crystal; space group; case; method; remark; result
trigonal WHfN; P3m1, No. 156; neutral missing Hf atom, 27-atom host supercell; r2SCAN+SOC; -; density of states within about 0.4 eV of the Fermi level 0.404 states/eV per atom
tetragonal CoTiGe2(1 0 0) slab; P4/nmm, No. 129; 3.7 Å thick film; r2SCAN+rVV10; doubtful; density of states within about 0.2 eV of the Fermi level 0.583 states/eV per atom
PdAl2; Pnma; Cd substituting for Al (10-fold site), 1 in 16; DFT (r2SCAN); -; substitution energy 0.5 eV
Mg2Pb5Se7; P-1; -; TASK; -; "calculated widest gap near the Fermi level 1.603 eV; calculated gap between filled and empty levels 1.603 eV"